| Formula | Space group | System | Method | Remark | Result |
|---|---|---|---|---|---|
| In3As2 | P-3m1 | - | r²SCAN+rVV10 | - | magnetic moment 0.00 μ_B/atom |
| TcSb<sub>2</sub> | Pnnm | - | r2SCAN | - | modulus of rigidity (G) 68 GPa; Young's modulus 170 GPa |
| ε-W<sub>2</sub>C | - | (10-10) facet | r2SCAN | - | surface energy γ 3.16 J m⁻² |
| HPC-Bi<sub>2</sub>O<sub>3</sub> | - | - | r2SCAN | - | magnetic moment 0.00 μ_B/atom |
| Ba2SrMgTa2O9 | P-3m1 | - | r2SCAN | - | calculated band gap 3.84 eV |
| Ti<sub>8</sub>Ru<sub>13</sub>Ge<sub>7</sub> | P4/nmm | V<sub>Ti</sub><sup>0</sup>, Ti-rich limit | r2SCAN | - | E<sub>f</sub> 1.68 eV |
| In<sub>32</sub>Sb<sub>2</sub>Te<sub>15</sub>S<sub>31</sub> | P1 | - | HSEsol | - | ΔH<sub>f</sub> -0.55 eV per atom |
| (112) ZnFe5B2 surface | I4/mcm | - | r2SCAN | - | surface energy γ 2.26 J m⁻² |
| Ca<sub>7</sub>BeZn<sub>16</sub>Sb<sub>16</sub> | P3m1 | - | HSEsol | - | magnetic moment 0.00 μ_B/atom |
| Ca<sub>4</sub>HfN<sub>4</sub> | P-1 | V<sub>N</sub><sup>0</sup> | r2SCAN | unsure | change in total supercell magnetisation on introducing a vacancy 0.00 Bohr magnetons |
| HfTi<sub>2</sub>N<sub>3</sub> | Cmcm | - | r2SCAN | - | modulus of rigidity (G) 180 GPa; Young's modulus 444 GPa |
| Ir32ZnAl31 | R3m | interstitial H | r2SCAN | - | H binding energy (one added atom) -1.05 eV; effective volume of one added hydrogen atom 3.8 Å3; Δμ<sub>tot</sub> of the cell upon incorporation of a single H atom 0.00 Bohr magnetons |
| Ba<sub>2</sub>Ge<sub>3</sub>Si | P-3m1 | - | HSE06 | - | calculated band gap 0.00 eV |
| ThNH | P4/nmm | - | HSE06 | - | calculated minimum direct energy gap 2.59 eV; calculated E<sub>g</sub>^SOC 2.57 eV |
| Hf18C14Bi6NI | P31m | - | r2SCAN | - | volume per atom 17.6 Å³/atom |
| Mg2SeS | Pmmn | - | r2SCAN | - | volume per atom 19.0 Å³/atom |